A substitutional vanadium impurity at the Zn site in GaZnAgTe3 (Cm, no. 8) was studied in r2SCAN+rVV10 with HSE06 band edges, where its emission width at 300 K (electron capture at charge +1) equals 0.25 eV. Ti on Ta's site in Sr2RhTaO6 (I4/m) was studied in r2SCAN with HSE06 band edges (remark: further charges may be stable), where its emission width at 300 K (electron capture at charge 0) equals 0.47 eV. The point defect F_O in pseudowollastonite-type SrSiO3 (site (0.22, 0.41, 0.38), multiplicity 8, Wyckoff letter f) was studied in r2SCAN with HSE06 band edges, where its emission width at 300 K (hole capture at charge -1) equals 0.90 eV. Within r2SCAN with HSE06 band edges, the point defect V_P in chalcopyrite SnMgP2 is found to have an emission width at 300 K (hole capture at charge -1) of 0.28 eV. Within r2SCAN with HSE06 band edges, In on Si's site in alpha-Si3N4 (P31c) (site 6c at 0.08 0.51 0) (remark: further charges may be stable) is found to have an emission width at 300 K (electron capture at charge 0) of 0.63 eV. The point defect Zr_Mg in Zn7MgSe8 (F-43m, no. 216) was studied in DFT-HSE06 (remark: further charges may be stable), where its emission width at 300 K (hole capture at charge +1) equals 0.31 eV. S on F's site in BaMgF4 (Cmc21) (site 4a at 0 0.08 0.55) was studied in r2SCAN with HSE06 band edges (remark: further charges may be stable), where its emission width at 300 K (electron capture at charge 0) equals 0.67 eV. Within r2SCAN with HSE06 band edges, the point defect Sb_Ge in kyanite-type Al2GeO5 (Wyckoff site 2i, x = 0.21, y = 0.7, z = 0.07) is found to have an emission width at 300 K (hole capture at charge 0) of 0.80 eV. Within r2SCAN with HSE06 band edges, Sc on Mg's site in MgSO4 (Cmcm) is found to have an emission width at 300 K (hole capture at charge -1) of 1.01 eV. The point defect V_In in In2Ba4Te2Se5 (P4/mbm, no. 127) was studied in r2SCAN+rVV10 with HSE06 band edges, where its emission width at 300 K (electron capture at charge -2) equals 0.42 eV. Ca vacancy in Ca2VO4Cl (Pbcm) (site 4d at 0.36 0.53 0.25) was studied in r2SCAN with HSE06 band edges, where its emission width at 300 K (electron capture at charge -1) equals 0.69 eV. Within r2SCAN with HSE06 band edges, the point defect Na_Ba in Ba4NaSb3O12 (Im-3m, no. 229) (remark: further charges may be stable) is found to have an emission width at 300 K (electron capture at charge 0) of 0.62 eV. The point defect O_Cl in Ca3AsCl3 (Pm-3m, no. 221) was studied in r2SCAN+rVV10 with HSE06 band edges (remark: further charges may be stable), where its emission width at 300 K (electron capture at charge 0) equals 0.44 eV. Within r2SCAN+rVV10 with HSE06 band edges, the point defect S_i in In2SrS4 (Fddd, no. 70) is found to have an emission width at 300 K (hole capture at charge -2) of 0.47 eV. Within r2SCAN+rVV10 with HSE06 band edges, the point defect S_Cl in Nb6LiCl19 (Pmma, no. 51) (crystallographic position 4j, x/a = 0.15, y/b = 0.5, z/c = 0.93) is found to have an emission width at 300 K (hole capture at charge -1) of 0.30 eV. The point defect N_Ga in GaN was studied in DFT-HSE06, where its emission width at 300 K (hole capture at charge 0) equals 0.53 eV.